Simulation summary

triclinic C$_{10}$H$_{15}$ClCuN$_{2}$O$_{2}$S (P$\bar{1}$) / r²SCAN+rVV10 / 2p orbital population per C atom (occupied states): 2.8 / normalized first moment of the occupied C 2p projected density of states about the VBM: -5.89 eV / 2p orbital population per O atom (occupied states): 4.6 / normalized first moment of the occupied O 2p projected density of states about the VBM: -4.06 eV / 3p orbital population per S atom (occupied states): 3.8 / normalized first moment of the occupied S 3p projected density of states about the VBM: -3.89 eV
triclinic Ag$_{3}$SeS (P$\bar{1}$) / r2SCAN meta-GGA / 4d orbital population per Ag atom (occupied states): 9.7 / occupied Ag 4d band center relative to the Fermi level: -3.93 eV / 4p orbital population per Se atom (occupied states): 4.8 / occupied Se 4p band center relative to the Fermi level: -3.12 eV / 3p orbital population per S atom (occupied states): 4.8 / occupied S 3p band center relative to the Fermi level: -3.20 eV
tetragonal KPuSe$_{4}$ (potassium plutonium selenide) (P4/nbm) / r²SCAN+rVV10 / 3p orbital population per K atom (occupied states): 6.0 / normalized first moment of the occupied K 3p projected density of states about the VBM: -13.92 eV / 6d orbital population per Pu atom (occupied states): 2.2 / 5f orbital population per Pu atom (occupied states): 5.3 / normalized first moment of the occupied Pu 5f projected density of states about the VBM: -0.77 eV / 4p orbital population per Se atom (occupied states): 4.4
monoclinic In$_{3}$NpF$_{7}$ (indium neptunium fluoride) (Cm) / r²SCAN+U / 5f orbital population per Np atom (occupied states): 3.6 / normalized first moment of the occupied Np 5f projected density of states about the VBM: -1.76 eV / 2p orbital population per F atom (occupied states): 5.5 / normalized first moment of the occupied F 2p projected density of states about the VBM: -4.64 eV
cubic Hf$_{4}$Rh$_{7}$Ge$_{6}$ (hafnium rhodium germanide) (Im$\bar{3}$m) / r2SCAN meta-GGA / 4p orbital population per Ge atom (occupied states): 2.9 / occupied Ge 4p band center relative to the Fermi level: -4.26 eV
monoclinic RbSrMnBr$_{5}$ (rubidium strontium manganese bromide) (C2/c) / r²SCAN+U+rVV10 / 4p orbital population per Rb atom (occupied states): 6.0 / normalized first moment of the occupied Rb 4p projected density of states about the VBM: -9.20 eV / 3d orbital population per Mn atom (occupied states): 5.2 / normalized first moment of the occupied Mn 3d projected density of states about the VBM: -2.79 eV / 4p orbital population per Br atom (occupied states): 5.7 / normalized first moment of the occupied Br 4p projected density of states about the VBM: -1.26 eV
tetragonal Ba$_{8}$As$_{5}$Br (I$\bar{4}$) / r²SCAN+rVV10 / 5p orbital population per Ba atom (occupied states): 6.0 / normalized first moment of the occupied Ba 5p projected density of states about the VBM: -13.22 eV / 4s orbital population per As atom (occupied states): 1.8 / normalized first moment of the occupied As 4s projected density of states about the VBM: -8.76 eV / 4p orbital population per As atom (occupied states): 5.0 / normalized first moment of the occupied As 4p projected density of states about the VBM: -0.83 eV
Y5Ir4Si14 (P21/c) / r2SCAN meta-GGA / 4d orbital population per Y atom (occupied states): 2.2 / occupied Y 4d band center relative to the Fermi level: -3.07 eV / 5d orbital population per Ir atom (occupied states): 8.1 / occupied Ir 5d band center relative to the Fermi level: -4.12 eV / 3p orbital population per Si atom (occupied states): 2.8 / occupied Si 3p band center relative to the Fermi level: -4.06 eV